Compound & Space group & Theory & Reflectance (λ = 450 nm) [%] & Reflectance (λ = 550 nm) [%] & Reflectance (λ = 633 nm) [%] & Reflectance (λ = 650 nm) [%] \\
\hline
SrY5Te6 & C2/m & r2SCAN+rVV10 & 12 & 13 & 30 & 35 \\
Mg8RuAg2 & Immm & r²SCAN & 67 & 65 & 63 & 62 \\
Sr2Pd3AgAs4 & P-4m2 & r²SCAN & 21 & 52 & 62 & 64 \\
Y6Ir5Ag & Immm & r²SCAN & 36 & 47 & 58 & 60 \\
ZrGa2 & Imma & r²SCAN & 54 & 52 & 54 & 53 \\
Tc2P3 & C2/m & r²SCAN & 43 & 44 & 42 & 42 \\
Au5AlSn2 & C2/m & r²SCAN & 71 & 76 & 79 & 79 \\
Nb4SiC2S & P-6m2 & r²SCAN & 49 & 54 & 59 & 60 \\
CoAl6Si2 & P-62m & r²SCAN & 67 & 63 & 63 & 64 \\
UGeSe & I4/mmm & r²SCAN & 34 & 37 & 43 & 42 \\
Sc2Pd2Ge & C2/c & r²SCAN & 43 & 49 & 55 & 56 \\
YGa3 & P6_3/mmc & r²SCAN & 67 & 68 & 67 & 66 \\